{"compound": "Ta₅Ru", "space_group": "Cmmm", "method": "PET-MAD-S 1.6 (machine-learned potential)", "volume [Å³/atom]": 17.1}
{"compound": "In₂SeS", "space_group": "P4/nmm", "system": "2 + 2 superlattice", "method": "PBEsol", "density of states within about 0.4 eV of the Fermi level [states/eV per atom]": 0.440, "shear modulus (Hill average) [GPa]": 19.50, "Young's modulus (Hill average) [GPa]": 52.94, "Poisson's ratio (Hill average)": 0.357, "longitudinal speed of sound in a polycrystal [km/s]": 3.793, "transverse speed of sound in a polycrystal [km/s]": 1.788}